formula & symmetry & case & theory & remark & result \\
\hline
polar orthorhombic (Pca21) ZrO2 with Sc on 6.25% of the cation sites and compensating vacancies on 1.56% of the O sites & - & (001) film at -3% biaxial strain, one quasi-random Zr30Sc2O63 cell, single domain, axis 1 the long one and 3 along the polarization as counted from fluorite & DFT (LDA) & not checked against measurements & C$_{11}$ 447 GPa; C$_{22}$ 390 GPa; C$_{33}$ 434 GPa; C$_{23}$ 168 GPa; C$_{13}$ 157 GPa; C$_{12}$ 236 GPa \\
Si-Si bond cleavage in Si(SiH$_{3}$)$_{2}$F-SiH$_{3}$ (a cluster model of silicon) by HF$_{2}$⁻ in aqueous solution & - & 3 further explicit waters, etchant at 1 mol/L, associative path & ωB97M-V/SMD//B3LYP-D4 & this method missed its lab check; B3LYP-D4 and ωB97M-V disagree, so the saddle may be misplaced & overall free-energy barrier ΔG‡ (25 °C, largest climb from the reactants or any earlier minimum) 72.9 kJ mol⁻¹; decadic logarithm of the Eyring–Polanyi rate per bond in s⁻¹ at 25 °C with etchant at 1 mol dm⁻³ 0.0; log_10 of the per-bond second-order Eyring rate constant (M⁻¹ s⁻¹) at 25 °C in the dilute limit 0.0 \\
La in place of Hf paired with a vacancy of O at the 180° domain wall on (100) in polar orthorhombic (Pca21) Hf0.5Zr0.5O2 & - & with the tetragonal pattern reversed and the polar layers in register, cations ordered in planes that alternate along c, charge +1, defect at (0, 0, 0) and (-0.25, -0.25, -0.25) of the non-polar parent's cell, 3-fold O site, one defect per 51 Å² of wall, wall moving with oxygen crossing the cation plane & PBEsol on r2SCAN+rVV10 geometries & not checked against measurements & activation energy for motion of an equal area of pristine domain wall 0.116 eV \\
Ge(110)-Cl surface & - & reaction GeH4(g) + Cl* → H* + GeH3Cl(g) (exchange with a surface group; the two bonds swap partners) at a surface Ge atom, 1.36 nm² cell & rev-vdW-DF2//r2SCAN+rVV10 & not checked against measurements; includes the strain of a crowded layer & pre-reaction adsorption energy, negative when bound -0.28 eV; reaction energy from separated reactants to separated products -0.40 eV; energy change from separated reactants to products still adsorbed on the surface 0.72 eV \\
gaseous NI3⁻ & - & doublet, anion of: nitrogen triiodide & ωB97X-D3(BJ) & - & zero-point energy 0.073 eV \\
Cu(111) (clean surface) & - & reaction Hf(NMe2)4 → C8H23HfN4* + H* (by C-H scission; Hf(NMe2)4 = tetrakis(dimethylamido)hafnium) at a full inhibitor layer of acetic acid (bound by AcOH → C2H3O2* + ½ H2; 6.7 per nm²), less one molecule per cell,, 1.48 nm² cell, gas at 10 Pa & transition-state theory on r2SCAN+rVV10 & not checked against measurements; a product has no bond to the surface, and might desorb; with estimated vibrations & lg(k$_{rev}$/s⁻¹), T = 250 °C 11.8 \\
Hf$_{0.5}$Zr$_{0.5}$O$_{2}$:Al,Ce (antipolar Pbca, Al = 6.25% of cations, Ce = 3.12% of cations, compensating V_O = 1.56% of O sites) & - & stress-free, one quasi-random Zr15Hf14Al2CeO63 cell & r2SCAN+rVV10 & not checked against measurements & shortest pseudocubic lattice parameter 5.012 angstrom; b$_{pc}$ (a$_{pc}$ ≤ b$_{pc}$ ≤ c$_{pc}$) 5.052 angstrom; longest cell edge in the pseudocubic setting 5.218 angstrom \\
amorphous form of Ga$_{2}$O$_{3}$ & - & O atom (neighbours Ga at 1.85 Å (which has 4 O), Ga at 1.86 Å (4 O), Ga at 1.88 Å (4 O)), defect-free, quenched sample 2, 1 eV broadening, energy scale calibrated to ZnO's measured peak & LAK with a full core hole on r2SCAN geometries & not checked against measurements; a learned potential made the glass & σ$_{peak}$ (O K-edge absorption, 1st of 3 peaks) 1.23 Mb; O K-edge absorption cross section at the 2nd of 3 peaks 0.76 Mb; O K-edge absorption cross section at the 3rd of 3 peaks 0.78 Mb \\
gaseous BaMe & - & name: methylbarium & binary-encounter-Bethe (BEB) theory on Hartree-Fock orbitals with an ωB97M-V threshold & not checked against measurements; too low, as an outer core shell is left out & total ionisation cross section σ$_{ion}$ for 8 eV electrons 3.90 Å²; total ionisation cross section σ$_{ion}$ for 10 eV electrons 5.60 Å²; total ionisation cross section σ$_{ion}$ for 12 eV electrons 6.75 Å²; total ionisation cross section σ$_{ion}$ for 15 eV electrons 8.23 Å²; total ionisation cross section σ$_{ion}$ for 20 eV electrons 9.77 Å²; total ionisation cross section σ$_{ion}$ for 30 eV electrons 10.9 Å² \\
diamond cubic Si & Fd-3m & interstitial H next to interstitial O, charge 0, spin 1/2, about Cs symmetry, nucleus: H with 2 Si at 1.56 to 1.72 Å, part of the defect, 1.72 Å from the atom with the most spin & r2SCAN on HSE06 geometries & this charge is never the stable one; probably depends on the cell's size & isotropic hyperfine constant a of the ¹H nucleus -31.7 MHz; electron–nuclear dipolar coupling A$_{dip}$ of ¹H (A∥ = A$_{iso}$ + 2A_dip) 8.72 MHz; spin-up minus spin-down electron count in the atom's Voronoi cell 0.059 electrons \\
substitutional Ga on one Al site 5.4 Å below the Al-terminated Al$_{3}$Ti(110) surface & - & - & rev-vdW-DF2 & this method missed its lab check on pure metals & energy change on replacing one aluminum atom with gallium drawn from gaseous GaH$_{3}$ less 3/2 H$_{2}$, the removed atom going to solid aluminum -1.48 eV \\
Mo(110) (clean surface) & - & reaction benzotriazole → C6H5N3* (with its ring open), 1.12 nm² cell & RPBE//r2SCAN+rVV10 & r2SCAN+rVV10 missed its lab check on barriers & reaction barrier from the adsorbed state 0.12 eV; ΔE$_{TS}$ (vs. separated reactants) -1.27 eV \\
(010) 180° domain wall in orthorhombic Pca21 HfO$_{2}$ & - & with the tetragonal pattern reversed and the polar layers in register, which is locally Pbca & DFT-r2SCAN & not checked against measurements & domain wall energy -27.4 mJ/m²; energy barrier for collective wall migration by one step (O remains in its cation tetrahedron) 585.8 mJ/m²; polarisation change across the wall, with oxygen remaining in its cation tetrahedron 104.2 μC/cm2 \\
bare Co(0001) slab & - & C atom (bonded to N and 2 C) of intact adsorbed aniline, coverage 1.19 per nm² & r2SCAN ΔSCF on r2SCAN+rVV10 geometries & not checked against measurements & core-level C 1s binding-energy shift (relative to C bonded to N and 2 C in gaseous aniline, after adding the adsorbate-free surface's work function) -0.42 eV; initial-state part of the C 1s shift (relative to C bonded to N and 2 C in gaseous aniline, after adding the adsorbate-free surface's work function) 2.70 eV; final-state (screening) part of the C 1s shift (relative to C bonded to N and 2 C in gaseous aniline, after adding the adsorbate-free surface's work function) -3.12 eV \\
amorphous Si3N4 with 4.3 NH2 and 4.3 NH per nm² & - & band of the N-H stretch of weakly hydrogen-bonded NH bonded to two Si (one mode per cell), 1.2 nm² cell & rev-vdW-DF2 & one small patch, and a learned potential made the glass & d$_{avg}$ of the bonds involved in the stretching mode 1.026 angstrom \\
reaction TiBr* + H* → Ti* + HBr* on Si-terminated C49-TiSi2(021) (axes a < c < b) & - & - & r2SCAN+rVV10//rev-vdW-DF2 & the same calculation in rev-vdW-DF2 missed its lab check; only an estimate, as no saddle converged & reaction barrier referenced to the separately adsorbed reactants 2.63 eV \\